HfO2 (Pca21), Si migration by the interstitial mechanism, polar orthorhombic, charge 0 by HSE06 → migration barrier along [0 0 1] 1.39 eV
CaYPd4Al2 (P-6m2, hexagonal), neutral V_{Al}, Al-rich by r2SCAN → E_f 2.33 eV
2H-tungsten disulphide (P63/mmc, hexagonal), Re_{W} by HSE06 (remark: the donor level of Re_W is probably too deep; shallow levels aren't counted) → highest stable charge state 1 e, most negative stable charge state -1 e
Al0.938Mo0.062P (F-43m, cubic), disordered solid solution by r2SCAN → average Al–P nearest-neighbor distance 2.37 Å, average Mo–P nearest-neighbor distance 2.39 Å
Ni5Pt3 (Cmmm, orthorhombic), (1 1 0) slab, top layer 2 Ni, then NiPt and, on the other side, top layer NiPt, then NiPt and NiPt by r2SCAN → mean specific surface energy 2.18 J/m2, mean direction-averaged surface stress (tensile positive) 1.4 N/m
α-quartz silicon dioxide (P3221, trigonal), S_{O}-C_{O} associate by HSE06 (remark: the host may rearrange around C_O–S_O(+2)) → (2+/+) double donor level above the valence band 1.77 eV, (2+/+) double donor level below the conduction band 6.01 eV
VFe2B4 (Immm, orthorhombic), (0 1 1) slab, top layer half a plane of V, then Fe by r2SCAN → mean specific surface energy 3.32 J/m2, mean direction-averaged surface stress (tensile positive) 0.6 N/m
Zn2SnO4 (Cmmm), Sb on Sn's site by r2SCAN with HSE06 band edges → (+/0) donor level above the valence band 2.47 eV, (+/0) donor level below the conduction band 0.01 eV
SrPt2Al2 (I4/mmm), (001) surface, ending in Pt over 2 Al by r2SCAN → work function 4.42 eV
post-aragonite barium carbonate, N_{O}, site 4e at 0.25 0.55 0.63 by r2SCAN with HSE06 band edges → number of unpaired electrons in the +1 charge state 0.00, number of unpaired electrons in the 0 charge state 1, number of unpaired electrons in the -1 charge state 0.00
CaCuRhO4 (Imma, orthorhombic), (1 1 0) slab, top layer half a plane of Ca, then 2 O by r2SCAN → μ_loc (topmost Cu atoms) 0.51 Bohr magnetons
α-PbO2-type germanium oxide, (0 0 1) slab, top layer O, then Ge by r2SCAN → vertical relaxation of surface oxygen (negative towards the centre of the slab) 0.17 Å
NaNd2OsO6 (P21/c, monoclinic), (0 1 0) slab, top layer O, then O, from the bulk band edges by HSE06 (remark: 4f levels left out) → ionization potential 5.92 eV
Ti3Rh2Pt (Cmmm, orthorhombic), (1 1 0) slab, top layer half a plane of Pt, then Ti by r2SCAN → vertical relaxation of surface platinum (negative towards the centre of the slab) -0.22 Å
double perovskite YNMO by r2SCAN+U → cell volume per atom 10.8 A^3/atom
AlCrSbO6 (P42nm), (110) surface, ending in 3 O over Al2Cr2Sb2O6, from the bulk band edges by HSE06 → conduction band minimum below the vacuum level 6.00 eV